When Pd3PtGe2Si2 (space group Pm) is calculated with rSCAN (remark: doubtful: it includes the strain energy of another functional's geometry), the formation energy per atom is -0.5 eV atom⁻¹.
We ran GGA-PBEsol on Sr2HfRuO6 (space group I4/m) (+1% biaxial strain in the (001) plane) and found that its N(E) within ~0.2 eV of E$_{F}$ is 0.271 states/eV per atom, its spin polarization P close to the Fermi level is -92.51 %, its maximum local spin moment is 1.386 μB, its E$_{strained}$ − E$_{unstrained}$ is 2.511 meV per atom and its average of the two in-plane principal stresses (tension taken as positive) is 3.361 GPa.
We ran GGA-PBEsol on bct In and found that its N(E) within ~0.2 eV of E$_{F}$ is 0.455 states/eV per atom, its mean carrier speed at the Fermi energy is 15.06 10⁵ m/s, its stiffness matrix element C11 is 41.82 GPa, its stiffness matrix element C12 is 42.78 GPa, its stiffness matrix element C13 is 46.54 GPa and its stiffness matrix element C33 is 43.35 GPa. In experiments on In (I4/mmm), the C11 is 45.3 GPa (tetragonal, single crystal), the C12 is 39.5 GPa (single crystal, 293 K), the C13 is 40.5 GPa (single crystal, 293 K) and the C33 is 44.4 GPa (single crystal, 293 K).
When CLYC (Cl$_{6}$Cs$_{2}$LiY) (at a pressure of 1.5 GPa) is calculated with GGA-PBE, the static dielectric constant is 9.
When ordered CsCuCl$_{1.5}$Br$_{1.5}$ (space group Cm) is calculated with GGA-PBEsol, the minimum first-shell coordination distance d$_{min}$ of Cl is 2.277 Å and the maximum first-shell Cl–neighbour separation r$_{max}$ is 2.511 Å.
We ran PBE+D3(BJ) on Mo3WS5Se3 (space group P3m1) and found that its formation energy per atom is -0.9 eV atom⁻¹.
When AgLiPtSn (space group F$\bar{4}$3m) is calculated with GGA-PBEsol, the volume is 16 Å³/atom.
When ordered In$_{0.25}$Ga$_{0.75}$N (space group Cm) (-0.5% isotropic strain within the (100) plane) is calculated with GGA-PBE, the a is 12.21 Å, the b is 3.287 Å, the unit-cell parameter c is 5.715 Å, the mass per unit volume is 6.208 g/cm3, the average nearest-neighbor distance ⟨d$_{NN}$⟩ is 1.986 Å and the minimum first-shell coordination distance d$_{min}$ of Ga is 1.936 Å.